TlBi (Pm-3m): theory against experiment

Lattice constant a. Calculations give 3.885 Å with DFT (PBEsol). Experiment gives 3.98 Å (CsCl type), 3.99 Å (CsCl type (B2)) and 3.988 Å (CsCl type (B2)).